DFT results

Mg7Zn intermetallic (P-6m2), +0.5% uniaxial strain along [1-100]
functional: r²SCAN
theoretical energy gap: 0.00 eV